| Crystal | Case | Theory | Remark | Result | expt. |
|---|---|---|---|---|---|
| hexagonal NiAs(10-10) contact on rhombohedral Sr2NBr(10-14) | - | r²SCAN+rVV10 with HSE06 band edges | this method failed a lab check: a barrier's change between two metals on one substrate | electron barrier 1.89 eV; hole barrier 0.99 eV | - |
| Pm-3n Mo3Si(110) on F-43m AlAs(110) | - | r²SCAN+rVV10 with HSE06 band edges | this method failed a lab check: a barrier's change between two metals on one substrate | electron barrier 0.83 eV; hole barrier 1.15 eV | - |
| Sb in place of Si at the interface of NiSi2(001) on Si(001) | 1.69×10¹⁴ per cm² | DFT-r2SCAN | an idealized interface; this method failed its lab check | energy relative to the main interface site (in place of Si, in the interior of NiSi2) 1.23 eV | - |
| single-layer arsenene on a TiC(100) electrode | - | r²SCAN+rVV10 | - | unrelaxed work of separation 0.634 J/m²; spacing 2.763 Å; work function of the contact 4.595 eV; change of vacuum level on adding the sheet -0.292 eV | - |
| Ta(110) in contact with HfO2(001) (tetragonal zirconia structure) | - | r²SCAN+rVV10 | this method failed a lab check: a work of adhesion's change between two substrates | work of separation 2.42 J/m²; work of adhesion (at most twice the metal's surface energy) 2.42 J/m²; contact angle 99 degrees | - |
| ScSi/AlAs(001) Schottky junction | - | DFT-r2SCAN | - | interface energy 0.41 J/m² | - |
| hexagonal Zr(0001) on a hexagonal WC(11-20) substrate | - | r²SCAN+rVV10 | - | work of separation 4.96 J/m²; shortest distance across 2.12 Å; contact potential -0.47 eV | - |
| F-43m ZnSe(110) on F-43m AlAs(110) | - | r²SCAN+rVV10 with dielectric-dependent hybrid r²SCAN band edges | - | valence offset (film less substrate) -0.65 eV | the interface of AlAs with ZnSe: valence band offset = 0.2 eV (in size, (001) face, Se-rich interface) |
| orthorhombic Pd3B(010) on a HfO2(210) (Pca2_1) substrate | - | r²SCAN+rVV10 | - | shortest distance across 2.17 Å; interface dipole 0.04 eV | - |
| Nb3Ge on O-terminated diamond(110) | - | r²SCAN with HSE06 band edges | this method failed its lab check | electron barrier 3.63 eV; hole barrier 1.66 eV | - |
| Pt(Ta) alloy at 500 K | - | DFT-r2SCAN | - | free energy of segregation to grain boundaries -0.076 eV; segregation energy at the deepest site -0.214 eV; volume added per dissolved atom 1.485 Å³ | - |
| Pa-3 PtP2(100) on I4/mmm Ba2ZnN2(001) | - | r²SCAN+rVV10 | - | work of separation 1.35 J/m²; shortest distance across 1.68 Å; interface dipole 4.43 eV | - |